Compound	Symmetry	Case	Functional	Remark	Result
PtCu₄Au₄	#139	-	r2SCAN meta-GGA	-	main component Vzz of the EFG tensor at Au -8.81 ×10²¹ V/m²; ηQ(Au) 0.06; modulus of the gold nuclear quadrupole coupling e²Qq/h 116 MHz; highest NQR transition frequency for Au 58.3 MHz
Pt₂AuIn₂	#127	197Au Mössbauer spectroscopy	r2SCAN meta-GGA	-	gold quadrupole splitting Δ 2.41 mm/s; main component Vzz of the EFG tensor at Au 22.8 ×10²¹ V/m²; ηQ(Au) 0.00
V₆AuSb	#200	197Au Mössbauer spectroscopy	r2SCAN meta-GGA	-	gold quadrupole splitting Δ 0.43 mm/s; main component Vzz of the EFG tensor at Au 4.06 ×10²¹ V/m²; ηQ(Au) 0.00
PdCu₂Au	#59	197Au Mössbauer spectroscopy	r2SCAN meta-GGA	-	gold quadrupole splitting Δ -0.54 mm/s; main component Vzz of the EFG tensor at Au -5.11 ×10²¹ V/m²; ηQ(Au) 0.19
SrMg₅Au₂	#71	197Au Mössbauer spectroscopy	r2SCAN meta-GGA	-	gold quadrupole splitting Δ -0.68 mm/s; main component Vzz of the EFG tensor at Au -6.33 ×10²¹ V/m²; ηQ(Au) 0.23
ScAuGa	#62	-	r2SCAN meta-GGA	-	main component Vzz of the EFG tensor at Au 19.5 ×10²¹ V/m²; ηQ(Au) 0.02
Ru₃Ti in contact with a-SiO₂	-	-	r2SCAN meta-GGA	a learned potential made the glass	unrelaxed work of separation 1.360 J/m^2
LaAuSb₂	#129	-	HSEsol	-	C33 105 GPa; C44 35.8 GPa; C66 54.9 GPa
Ba₆Sn₂P	#14	-	r2SCAN meta-GGA	-	conduction-band density-of-states effective mass 1.4 mₑ; effective density of states in the conduction band at 300 K 4e+19 per cm³; E(next same-spin CB) − E(lowest CB) 0.07 eV; hole effective mass 3.1 mₑ; m*_DOS,h 4.3 mₑ; VB effective density of states at 300 K 2.2e+20 per cm³
TaMnIrPt	#47	-	r2SCAN + spin-orbit coupling	-	orbital magnetic moment of iridium with spins along c 0.013 Bohr magnetons
YAuGa₂	#63	197Au Mössbauer spectroscopy	r2SCAN meta-GGA	-	gold quadrupole splitting Δ -0.68 mm/s; main component Vzz of the EFG tensor at Au -5.66 ×10²¹ V/m²; ηQ(Au) 0.90
FeSi₄P₄	#1	-	r2SCAN meta-GGA	-	square root of the a-axis mean-square displacement of Fe at 298 K 0.053 Å; RMS atomic displacement (Fe, b axis, 298 K) 0.055 Å; rms vibrational amplitude of iron in the c direction at 298 K 0.053 Å; square root of the a-axis mean-square displacement of Si at 298 K 0.067 Å; RMS atomic displacement (Si, b axis, 298 K) 0.066 Å; rms vibrational amplitude of silicon in the c direction at 298 K 0.067 Å
Rb2TcI2Br4	C2/m	-	r2SCAN + spin-orbit coupling	-	m_orb(Tc) for M ∥ [−0.06 0 1] 0.068 Bohr magnetons; orbital moment μL of Tc for b-axis magnetisation 0.068 Bohr magnetons
AlSnIrO₆	#163	-	r2SCAN + spin-orbit coupling	-	magneto-crystalline anisotropy energy density K_MCA 11.5 MJ/m³; E_MAE 6.8 meV per magnetic atom
Ti₃Rh₂Au	#123	-	r2SCAN + spin-orbit coupling	-	magneto-crystalline anisotropy energy density K_MCA 0.33 MJ/m³; E_MAE 0.096 meV per magnetic atom; magnetocrystalline anisotropy field μ₀H_A 3.6 T; magnetic hardness parameter 2.81; upper limit of the energy product 10 kJ/m³
KHgRuCl₆	#149	-	r2SCAN+rVV10	-	modulus of the mercury nuclear quadrupole coupling e²Qq/h 85.7 MHz; highest NQR transition frequency for Hg 42.8 MHz; main component Vzz of the EFG tensor at Ru 17.8 ×10²¹ V/m²; ηQ(Ru) 0.07; modulus of the ruthenium nuclear quadrupole coupling e²Qq/h 198 MHz; highest NQR transition frequency for Ru 59.2 MHz